When Ni(dmap)2 + CH3 → Ni(CH3N(CH3)CHCH(CH3)O)(dmap) + CH4 in the gas phase (dmap: 1-dimethylamino-2-propoxide) is calculated with ωB97X-D3(BJ), the r(C–H) of the reacting bond in the first reactant is 1.10 angstrom, the BO_Mayer(C–H) of the reacting bond in reactant 1 is 0.90, the q_Hirshfeld(Ni) in the first reactant is 0.17 e and the Hirshfeld charge q(C) at the first reactant's reaction site is -0.03 e.
When the gas-phase abstraction Ni(Me-amd)2 + H → Ni(CH3NC(CH2)NCH3)(Me-amd) + H2 (Me-amd: N,N'-dimethylacetamidinate) is calculated with ωB97X-D3(BJ), the r(C–H) of the reacting bond in the first reactant is 1.10 angstrom, the BO_Mayer(C–H) of the reacting bond in reactant 1 is 0.94, the q_Hirshfeld(Ni) in the first reactant is 0.18 e and the Hirshfeld charge q(C) at the first reactant's reaction site is -0.10 e.
When the gas-phase abstraction Ru(C2H5)Cp(CO)2 + F → Ru(CH3CH)Cp(CO)2 + HF is calculated with ωB97X-D3(BJ), the r(C–H) of the reacting bond in the first reactant is 1.10 angstrom, the BO_Mayer(C–H) of the reacting bond in reactant 1 is 0.95, the q_Hirshfeld(Ru) in the first reactant is 0.33 e and the Hirshfeld charge q(C) at the first reactant's reaction site is -0.20 e.
We ran ωB97X-D3(BJ) on the product complex of the gas-phase abstraction Ru(CH2CHCHCH2)(PhEt) + O → Ru(cyclo[C(CHCH3)CHCHCHCHCH])(CH2CHCHCH2) + OH (triplet; PhEt: ethylbenzene) and found that its r(C–H) of the scissile bond is 2.99 angstrom, its Mayer bond order for the carbon–hydrogen bond that undergoes cleavage in the reaction is 0.00, its separation of the oxygen and hydrogen atoms between which the reaction forms a bond is 0.96 angstrom and its Mayer bond index of the O-H bond that the reaction creates is 0.96.
We ran ωB97X-D3(BJ) on the gas-phase abstraction Al(C2H5)3 + Br → Al(C2H4)(C2H5)2 + HBr and found that its r(C–H) of the reacting bond in the first reactant is 1.10 angstrom, its BO_Mayer(C–H) of the reacting bond in reactant 1 is 0.96, its q_Hirshfeld(Al) in the first reactant is 0.57 e and its Hirshfeld charge q(C) at the first reactant's reaction site is -0.12 e.
When the reactant complex of the gas-phase abstraction Rh(MeCp)(chd) + OH → Rh(cyclo[C(CH2)CHCHCHCH])(chd) + H2O (doublet; chd: 1,3-cyclohexadiene) is calculated with ωB97X-D3(BJ), the r(C–H) of the scissile bond is 1.10 angstrom, the Mayer bond order for the carbon–hydrogen bond that undergoes cleavage in the reaction is 0.93, the separation of the oxygen and hydrogen atoms between which the reaction forms a bond is 2.27 angstrom and the Mayer bond index of the O-H bond that the reaction creates is 0.03.
When the reactant complex of the gas-phase abstraction Al(C2H5)3 + H → Al(CH3CH)(C2H5)2 + H2 (doublet) is calculated with ωB97X-D3(BJ), the r(C–H) of the scissile bond is 1.10 angstrom, the Mayer bond order for the carbon–hydrogen bond that undergoes cleavage in the reaction is 0.93, the interatomic distance for the H-H bond made in the reaction is 2.87 angstrom and the H–H Mayer bond order (bond formed in the reaction) is 0.00.
When the gas-phase abstraction pathway from Al(CH3)2Cl + Br to Al(CH2)(CH3)Cl + HBr is calculated with ωB97X-D3(BJ), the r(C–H) of the reacting bond in the first reactant is 1.10 angstrom, the BO_Mayer(C–H) of the reacting bond in reactant 1 is 0.93, the q_Hirshfeld(Al) in the first reactant is 0.58 e and the Hirshfeld charge q(C) at the first reactant's reaction site is -0.31 e.
When the transition state of the gas-phase abstraction Ir(EtCp)(CO)2 + CH3 → Ir(cyclo[C(CHCH3)CHCHCHCH])(CO)2 + CH4 (doublet reaction channel) is calculated with ωB97X-D3(BJ), the breaking C–H bond length is 1.28 angstrom, the Mayer bond order for the C-H bond being cleaved is 0.55, the interatomic distance R(C-H) of the incipient bond is 1.42 angstrom and the Mayer bond order of the incipient C···H bond is 0.49.
We ran ωB97X-V on the transition state of the gas-phase abstraction Ni(tmeda)Cl2 + NH2 → Ni(CH3N(CH2)CH2CH2N(CH3)CH3)Cl2 + NH3 (doublet path; tmeda: tetramethylethylenediamine) (remark: spin-contaminated) and found that its breaking C–H bond length is 1.23 angstrom, its Mayer bond order for the C-H bond being cleaved is 0.71, its interatomic distance R(N-H) of the incipient bond is 1.50 angstrom and its Mayer bond order of the incipient N···H bond is 0.30.
When the transition state of the gas-phase abstraction Nb(N(CH3)2)5 + CH3 → Nb(CH3NCH2)(N(CH3)2)4 + CH4 (doublet reaction channel) is calculated with ωB97X-D3(BJ), the breaking C–H bond length is 1.26 angstrom, the Mayer bond order for the C-H bond being cleaved is 0.62, the interatomic distance R(C-H) of the incipient bond is 1.49 angstrom and the Mayer bond order of the incipient C···H bond is 0.41.
When the reactant complex of the gas-phase abstraction Cu(Me-amd) + Cl → Cu(CH3NC(CH3)NCH2) + HCl (doublet; Me-amd: N,N'-dimethylacetamidinate) is calculated with ωB97X-D3(BJ), the r(C–H) of the scissile bond is 1.10 angstrom, the Mayer bond order for the carbon–hydrogen bond that undergoes cleavage in the reaction is 0.96, the separation of the chlorine and hydrogen atoms between which the reaction forms a bond is 4.56 angstrom and the Mayer bond index of the Cl-H bond that the reaction creates is 0.00.
We ran ωB97X-D3(BJ) on the reactant complex of the gas-phase abstraction Ir(MeCp)(chd) + Cl → Ir(cyclo[CH2CHCHCHCHCH])(MeCp) + HCl (doublet; chd: 1,3-cyclohexadiene) and found that its r(C–H) of the scissile bond is 1.10 angstrom, its Mayer bond order for the carbon–hydrogen bond that undergoes cleavage in the reaction is 0.91, its separation of the chlorine and hydrogen atoms between which the reaction forms a bond is 2.55 angstrom and its Mayer bond index of the Cl-H bond that the reaction creates is 0.02.
When the gas-phase abstraction W(CH3)6 + CH3 → W(CH2)(CH3)5 + CH4 is calculated with ωB97X-D3(BJ), the C-H bond length in the second product (bond formed by the reaction) is 1.10 angstrom, the Mayer bond index for the C-H bond formed in the second product is 1.00 and the charge on the carbon centre in the second product by Hirshfeld partitioning is -0.17 e.
When the transition state of the gas-phase abstraction Rh(EtCp)(chd) + OH → Rh(cyclo[C(CHCH3)CHCHCHCH])(chd) + H2O (doublet path; chd: 1,3-cyclohexadiene) is calculated with ωB97X-D3(BJ), the breaking C–H bond length is 1.15 angstrom, the Mayer bond order for the C-H bond being cleaved is 0.78, the interatomic distance R(O-H) of the incipient bond is 1.53 angstrom and the Mayer bond order of the incipient O···H bond is 0.23.
We ran ωB97X-D3(BJ) on the transition state of the gas-phase abstraction Cu(Me-amd) + NH2 → Cu(CH3NC(CH3)NCH2) + NH3 (doublet path; Me-amd: N,N'-dimethylacetamidinate) and found that its breaking C–H bond length is 1.26 angstrom, its Mayer bond order for the C-H bond being cleaved is 0.64, its interatomic distance R(N-H) of the incipient bond is 1.59 angstrom and its Mayer bond order of the incipient N···H bond is 0.29.
We ran ωB97X-D3(BJ) on the reactant complex of the gas-phase abstraction Rh(EtCp)(chd) + H → Rh(cyclo[CH2CHCHCHCHCH])(EtCp) + H2 (doublet; chd: 1,3-cyclohexadiene) and found that its r(C–H) of the scissile bond is 1.10 angstrom, its Mayer bond order for the carbon–hydrogen bond that undergoes cleavage in the reaction is 0.92, its interatomic distance for the H-H bond made in the reaction is 2.21 angstrom and its H–H Mayer bond order (bond formed in the reaction) is 0.00.